{"compound": "isolated Zr⁰–Te⁰ atom pair", "system": "lowest state found, repulsive part of V(R), classical collision of moving Zr with stationary Te, lab-frame projectile energy", "method": "scalar-relativistic r2SCAN", "remark": "not checked against measurements", "nuclear stopping cross section (at 171 eV) [eV Å²]": 470, "nuclear stopping cross section (at 514 eV) [eV Å²]": 870, "nuclear stopping cross section (at 1715 eV) [eV Å²]": 1580, "nuclear stopping cross section (at 5145 eV) [eV Å²]": 2540}
{"compound": "isolated As⁰–Hf⁰ atom pair", "system": "lowest-energy state found, zero impact parameter, as a function of c.m. collision energy", "method": "scalar-relativistic r2SCAN", "remark": "not checked against measurements; lacks spin-orbit coupling, which matters here", "distance of closest approach (at 1 eV) [Å]": 1.831, "distance of closest approach (at 3 eV) [Å]": 1.764, "distance of closest approach (at 10 eV) [Å]": 1.616, "distance of closest approach (at 30 eV) [Å]": 1.403, "distance of closest approach (at 100 eV) [Å]": 1.132}
{"compound": "zircon-type hafnium silicate", "system": "chlorine interstitial", "method": "r2SCAN with HSE06 band edges", "remark": "a lower state may be missing; a charge may not be stable; the host's gap may be too narrow", "transition level above valence band (+1/0) [eV]": 2.61, "transition level below conduction band (+1/0) [eV]": 4.64}
{"compound": "non-crystalline In–Ga–Zn oxide with [In]:[Ga]:[Zn] = 4:1:1", "system": "Ga atom (bonded to 5 O; 3.43 Å from the defect) at an O vacancy (charge +2; the missing O was bonded to 3 In and 1 Zn; nearest metals In at 2.4 Å, In at 2.4 Å, In at 2.5 Å, Zn at 2.5 Å and Zn at 3.2 Å)", "method": "LAK on r2SCAN geometries", "remark": "such values missed their lab check; a learned potential made the glass; the sign means little, as η is near 1", "quadrupole coupling C_Q of ⁷¹Ga [MHz]": -12.3}
{"compound": "alpha-Al2O3", "space_group": "R-3c", "system": "vacancy of Al, charge -2, spin 1/2, about C1 symmetry, nucleus: Al with 6 O at 1.86 to 1.94 Å, 1.89 Å from the atom with the most spin", "method": "r2SCAN on HSE06 geometries", "remark": "the isotropic part lacks core polarization", "isotropic ²⁷Al hyperfine coupling a [MHz]": -18.8, "axial ²⁷Al hyperfine coupling b (A∥ = a + 2b) [MHz]": 0.87}
{"compound": "C", "space_group": "Fd-3m", "system": "Fe on C's site, net spin 0 μB at charge 0 and 1 μB at charge -1", "method": "HSE06", "remark": "such energies were too low in their lab check", "vertical emission energy if radiative (electron capture at charge 0) [eV]": 1.09, "vertical photoionization energy (electron release from charge -1) [eV]": 1.57, "vertical emission energy if radiative (hole capture at charge -1) [eV]": 3.72, "vertical photoionization energy (hole release from charge 0) [eV]": 4.21}
{"compound": "AuAl", "space_group": "P21/m", "system": "0.2 at.% excess Al, cell with β = 92°", "method": "r2SCAN + transition-state theory with r2SCAN vibrations", "remark": "this method missed its lab check on diffusion in compounds; a lower path may exist", "Arrhenius activation energy at 300 °C of the net-transport (not tracer) diffusivity of Al (across (001)) [eV]": 1.97, "log10 of the net-transport (not tracer) diffusivity of Al in cm²/s at 100 °C (across (001))": -25.4, "log10 of the net-transport (not tracer) diffusivity of Al in cm²/s at 300 °C (across (001))": -17.6, "log10 of the net-transport (not tracer) diffusivity of Al in cm²/s at 400 °C (across (001))": -15.0, "prefactor of the net-transport (not tracer) diffusivity of Al (across (001)) [cm²/s]": 0.5, "activation volume of the net-transport (not tracer) diffusivity of Al (across (001)) [atomic volumes]": 0.89}
{"compound": "gaseous LiI", "system": "name: lithium iodide", "method": "ωB97M-V without VV10//ωB97X-D3(BJ)", "dipole moment [D]": 7.29}
{"compound": "the Σ25 (430)[001] symmetric tilt grain boundary in bcc Mo", "method": "r2SCAN", "shortest Mo-Mo distance [Å]": 2.44}
{"compound": "rutile GeO2", "space_group": "P42/mnm", "system": "interstitial C, in the lowest form on its migration path", "method": "HSE06", "remark": "not checked against measurements", "lowest principal value of the elastic dipole (positive if it expands the crystal) (charge +4, Fermi level at the valence band top) [eV]": 12.8, "middle principal value of the elastic dipole (positive if it expands the crystal) (charge +4, Fermi level at the valence band top) [eV]": 18.8, "highest principal value of the elastic dipole (positive if it expands the crystal) (charge +4, Fermi level at the valence band top) [eV]": 35.5}
{"compound": "reaction Ru(EtCp)* + O* → Ru(cyclo[C(CHCH3)CHCHCHCH])* + OH* on Ru(0001)", "method": "harmonic transition-state theory on rev-vdW-DF2", "remark": "this method missed its lab check on barriers; the barrier may be too low, as DFT didn't follow the whole path", "log10 of the forward rate constant in s⁻¹ (200 °C, per site at unit coverages)": -1.7, "log10 of the forward rate constant in s⁻¹ (300 °C, per site at unit coverages)": 0.9, "log10 of the forward rate constant in s⁻¹ (400 °C, per site at unit coverages)": 2.6, "log10 of the backward rate constant in s⁻¹ (300 °C, per site at unit coverages)": 5.9}
{"compound": "wurtzite-structured AlN(0001) thin film with ruthenium (0001) top and bottom electrodes shorted together", "system": "8 cation planes thick, hcp Ru strained to fit the film, abrupt single-domain model", "method": "r2SCAN+rVV10", "remark": "not checked against measurements", "lower principal strain of the electrode to fit the film (positive if tensile) [%]": -0.5, "higher principal strain of the electrode to fit the film (positive if tensile) [%]": -0.5}
{"compound": "amorphous InGaZnO4 (cooled at 3 K/ps)", "system": "Ga atom (bonded to 4 O; 2.99 Å from the defect) at an O vacancy holding two H (charge 0; as two H on metals; the missing O was bonded to 2 In and 1 Ga; nearest metals Ga at 1.9 Å, In at 2.0 Å, In at 2.5 Å, Zn at 3.1 Å and Ga at 3.4 Å)", "method": "HSE06 on r2SCAN geometries", "remark": "such values missed their lab check; a learned potential made the glass", "quadrupole coupling C_Q of ⁷¹Ga [MHz]": 13.1}
{"compound": "Si-N bond-breaking reaction in wet etching of silicon nitride by aqueous HF plus H3O⁺ (cluster model SiH(OH)2-NHSiH3)", "system": "1 M pre-complexed etchant, +3 explicit H2O, associative route", "method": "ωB97M-V/SMD//B3LYP-D4", "remark": "this method missed its lab check", "electronic energy of the reactant complex relative to the separated reactants [kJ/mol]": -55.5, "electronic energy of the first transition state relative to the separated reactants (Si-F forms and H transfer) [kJ/mol]": -47.5, "electronic energy of the intermediate relative to the separated reactants (adduct) [kJ/mol]": -109.2, "electronic energy of the second transition state relative to the separated reactants (Si-N breaks) [kJ/mol]": -89.5, "electronic energy of the product complex relative to the separated reactants [kJ/mol]": -141.2}
{"compound": "W-for-Ti substitution at the (011) twin boundary of C54-TiSi2", "system": "solute density 0.88 per nm², axis labels chosen so that a < b < c", "method": "r2SCAN + Landauer transport", "remark": "this method missed its lab check on pure metals' clean boundaries; the solute hardly binds there; the solute's site lies off the boundary plane; may not be converged", "specific resistance added to the clean boundary's [fΩ m²]": 0.134, "specific resistance [fΩ m²]": 0.961, "mean electron reflection probability [%]": 37.0, "Landauer conductance per area [×10¹⁵ S/m²]": 0.3854}
{"compound": "Si_Ga in free-standing monolayer GaSe", "method": "dielectric-dependent range-separated hybrid r2SCAN", "most stable charge with Fermi level in mid gap [e]": 1, "highest stable charge [e]": 1, "lowest stable charge [e]": -1}
{"compound": "bare (100)-oriented silicon surface with asymmetric dimers in a primitive (2×2) pattern", "system": "S atom (in F3S; bonded to 3 F, and to Si of the surface) of reacted SF6 (split into F3S (on Si) and 3 × F (on Si)), 0.85 nm⁻² coverage", "method": "r2SCAN ΔSCF on r2SCAN+rVV10 geometries", "remark": "not checked against measurements; other products may be lower", "initial-state part of the S 2p3/2 shift (relative to S bonded to 6 F in gaseous SF6) [eV]": -5.62}
{"compound": "hexagonal HfCuGa", "space_group": "P63/mmc", "system": "at the r2SCAN equilibrium geometry", "method": "r2SCAN + SOC + Boltzmann transport with a constant mean free path", "remark": "not checked against measurements; the lattice has imaginary phonons at 295 K in one or more functionals", "transverse orbital magnetoresistance Δρ/ρ (averaged over three axes, with field times mean free path at 100 T nm) [%]": 2.0, "transverse orbital magnetoresistance Δρ/ρ (averaged over three axes, with field times mean free path at 1000 T nm) [%]": 42, "longitudinal orbital magnetoresistance Δρ/ρ (averaged over three axes, with field times mean free path at 100 T nm) [%]": 0.84, "longitudinal orbital magnetoresistance Δρ/ρ (averaged over three axes, with field times mean free path at 1000 T nm) [%]": 15}
{"compound": "cubic iron", "space_group": "Im-3m", "system": "cleavage fracture on (110) planes, fracture between adjacent planes of atoms initially 1.97 Å apart", "method": "r2SCAN on rescaled PBEsol geometries", "remark": "not checked against measurements", "relaxed work of separation (both faces together, in the 1×1 cell) [J/m²]": 5.08, "rigid work of separation (both faces together, unrelaxed) [J/m²]": 5.09, "peak traction (in rigid separation, estimated at PBEsol's peak opening) [GPa]": 32.9}
{"compound": "gas-phase dissociative ionization e⁻ + SiH(NEt2) → SiH⁺ + NEt2 + 2 e⁻", "method": "PBE0-D3(BJ)//ωB97X-D3(BJ)", "remark": "not checked against measurements", "thermochemical threshold energy at 0 K [eV]": 11.97}
{"compound": "dissociation of ScCl3(AsH3) into ScCl2(AsH3) and Cl in the gas phase", "method": "B2GP-PLYP-D3(BJ)//ωB97X-D3(BJ)", "remark": "not checked against measurements", "bond dissociation energy at 0 K [eV]": 5.42}
{"compound": "carbon-doped oxide (SiCOH) with two CH3 for every three Si (amorphous Si27C18O45H54 model)", "system": "reaction Si-O + NH3 → Si-NH2 + H-O of one molecule with one Si-O bond, TS, one representative site with initial d(Si–O) = 1.61 Å and ∠Si–O–Si = 139°, attacked Si neighbors 4 O, leaving O neighbors 2 Si", "method": "r2SCAN+rVV10", "remark": "the glass is a bond-switching model", "Bader charge of the attacked Si [e]": 3.22, "Bader charge of the leaving O [e]": -1.51, "Bader charge of the molecule's N [e]": -1.51, "Bader charge of the transferred H [e]": 0.57}
{"compound": "dehydrated a-SiO2 surface carrying free OH groups (1.4 per nm²) alongside strained, exposed Si atoms", "system": "surface O atom (bonded to Si, and to Hf of the adsorbate; 0.8 Å below the adsorbate-free surface's top heavy atom) beside reacted HfCl4 (split into Cl3Hf (on O) and Cl (on Si)), 0.69 nm⁻² coverage", "method": "r2SCAN+rVV10", "remark": "one small patch, and a learned potential made the glass; the surface is metastable, as it has a lower form; other products may be lower", "bond length O-Si [Å]": 1.63, "bond length O-Hf (to the adsorbate) [Å]": 1.90}
{"compound": "gas-phase dissociative ionization e⁻ + BMe(NH2) → BMe + NH2⁺ + 2 e⁻", "method": "ωB97M-V//ωB97X-D3(BJ)", "remark": "not checked against measurements", "thermochemical threshold energy at 0 K [eV]": 15.60}
{"compound": "S⁻ + CoS⁺ ion-pair channel of gas-phase CoS2 under electron impact", "method": "PBE0-D3(BJ)//ωB97X-D3(BJ)", "remark": "not checked against measurements; a ground state's spin is unsure", "thermochemical threshold energy at 0 K [eV]": 8.94}
{"compound": "organosilicate glass (SiCOH) with one methyl group to three Si (modelled as Si30C10O55H30)", "system": "one Cl2 molecule, at one cell's bottleneck, centred 0.96 Å from the nearest atom of the undisturbed glass, closest contact Cl to H 2.58 Å", "method": "transition-state theory on r2SCAN+rVV10", "remark": "not checked against measurements; the glass is a bond-switching model; may hold only below about 10^4 Pa; a lower path may be missing; uncertain by an order of magnitude or more; a real film may be far more permeable", "log10 of the permeability in mol/(m s Pa) (that cell's, dilute gas, 25 °C)": -23.4}
{"compound": "non-crystalline In–Ga–Zn oxide with [In]:[Ga]:[Zn] = 2:1:1", "system": "O atom (bonded to 4 In at 2.17 to 2.26 Å), sample 3, generated by quenching, no defect introduced", "method": "r2SCAN with semicore states", "remark": "such values missed their lab check; a learned potential made the glass", "quadrupole coupling C_Q of ¹⁷O [MHz]": 2.61}
{"compound": "TiO2 (anatase, 8 f.u. cell, 1 Hf in place of Ti)", "system": "P-42m film, (101) orientation, biaxial strain of 0%, with a, b, c as in ideal anatase", "method": "LDA", "remark": "not checked against measurements", "lattice constant a [Å]": 3.767, "lattice constant b [Å]": 3.767, "lattice constant c [Å]": 9.617, "volume per formula unit [Å³]": 34.12}
{"compound": "cubic dysprosia", "space_group": "Ia-3", "system": "fluorine-for-oxygen substitution", "method": "DD-RSH-CAM", "remark": "a lower state may be missing; a further charge may be stable; this method missed its lab check", "highest stable charge [e]": 1, "lowest stable charge [e]": -1}
{"compound": "wurtzite-type Al0.75Sc0.25N containing Ge at 6.25% of cation sites and charge-balancing cation vacancies at 2.08% of cation sites", "system": "zero pressure, single Al32Sc12Ge3N48 SQS realization, uniform (no nucleation or domain walls) switching through the layered hexagonal structure", "method": "LDA", "remark": "the same calculation in r2SCAN+rVV10 missed its lab check; real films switch at far lower fields", "intrinsic coercive field from the path's steepest slope (forward) [MV/cm]": 14.9, "intrinsic coercive field from the path's steepest slope (backward) [MV/cm]": 14.9}
{"compound": "reaction CHCC* → CH* + C2* on Mo/Si-terminated tetragonal MoSi2(110)", "method": "harmonic transition-state theory on optB88-vdW//rev-vdW-DF2", "remark": "the same calculation in rev-vdW-DF2 missed its lab check on barriers; the saddle has no imaginary mode on a rigid slab; a much lower path may exist", "log10 of the forward rate constant in s⁻¹ (200 °C)": -2.1, "log10 of the forward rate constant in s⁻¹ (300 °C)": 0.5, "log10 of the forward rate constant in s⁻¹ (400 °C)": 2.2, "log10 of the backward rate constant in s⁻¹ (300 °C, per site at unit coverages)": -6.7}
{"compound": "polar orthorhombic Hf0.5Zr0.5O2 (space group 29) with cation-site Al at 6.25% and compensating O vacancies on 1.56% of the O sublattice", "system": "cell and ions relaxed to zero stress, single Hf15Zr15Al2O63 SQS cell", "method": "r2SCAN", "mean static permittivity (at fixed strain)": 25.8, "static permittivity along the long axis a (at fixed strain)": 20.4, "static permittivity along b (at fixed strain)": 26.8, "static permittivity along the polar axis c (at fixed strain)": 30.2}